{"formula": "orthorhombic LiYBaTe3", "sg": "#63", "xc": "PET-OMAD-S (machine-learned potential)", "volume [Å³/atom]": 31}
{"formula": "tetragonal Al11Ti5", "sg": "#99", "case": "+2.4% [110] uniaxial strain", "xc": "EAM (force field)", "volume [Å³/atom]": 17}
{"formula": "monoclinic PbSnPd6In4", "sg": "#12", "xc": "DFT-PBEsol", "volume [Å³/atom]": 18}
{"formula": "orthorhombic ZnCu2GeSTe3", "sg": "#38", "case": "at 3 GPa", "xc": "DFT-r2SCAN", "volume [Å³/atom]": 24}